AlSSbSi (P3m1, #156) by rev-vdW-DF2 -> calculated lowest direct band-gap energy E_dir 0.717 eV
GePb2Te3 (Immm, #71), on the lattice of Sn2GeTe3 by PBEsol -> calculated lowest direct band-gap energy E_dir 0.305 eV
Al3InP4 (Amm2, #38), on the lattice of GaAl3P4 by RS-DDH -> calculated lowest direct band-gap energy E_dir 2.051 eV
AlRbS2 (P42/m, #84) by r²SCAN -> calculated lowest direct band-gap energy E_dir 3.915 eV